Computed values

When hcp Ru(10-10) roughened by a half-monolayer strip of its own atoms between two straight steps (cut with its top layer 0.78 Å above the next, steps about 12.8 Å apart, 69 Å² surface cell) is calculated with LAK + Boltzmann transport (remark: the same calculation in r2SCAN missed its lab check), the drift-momentum loss fraction 1 − p on electron scattering (specular = 0) is 0.560, the dρ/d(1/t) per surface in the thick-film limit, averaged over transport directions is 3.78 μΩ cm nm, the thick-film resistivity increase times thickness per surface for current along [1-210], parallel to the steps is 3.61 μΩ cm nm and the size-effect resistivity increase × thickness for one surface (thick film, J ∥ [0001], J ⊥ steps) is 3.95 μΩ cm nm.